Computed values

With PBE, we obtain for Co2Cu2InAl (P-6m2) an a-axis length of 4.247 Å, a cell parameter along the c axis of 5.185 Å, a crystal density of 7.928 g/cc and an average distance from each atom to its closest neighbor of 2.435 Å.
With LDA, we obtain for NbZrN2 (P3m1, no. 156) an a-axis length of 3.283 Å, a cell parameter along the c axis of 5.857 Å, a crystal density of 6.443 g/cc, an average distance from each atom to its closest neighbor of 2.024 Å, a min. N–1NN distance of 1.978 Å and a longest N–X distance (X = first-shell neighbor) of 2.118 Å.